Calculated properties

compound; space group; theory; remark; magnetic moment per atom [μB per atom]
tetragonal CoPa2C2; I4/mmm; DFT (r2SCAN); -; 0.00
hexagonal Ru7La3; P-6m2; DFT (r2SCAN); the magnetic order is undecided; 0.14
monoclinic MoSm2O6; -; r2SCANh; 4f moments left out; 0.00
triclinic Al2WAs4; P1; r2SCAN+rVV10; -; 0.00
orthorhombic SrSO4; Pbcn; DFT (r2SCAN); -; 0.00
Cu2Ni5O8; I4/m; r2SCAN+U; -; 0.00
triclinic SrO2; P1; DFT (r2SCAN); -; 0.00
cubic CoV; Pm-3m; DFT (r2SCAN); -; 0.98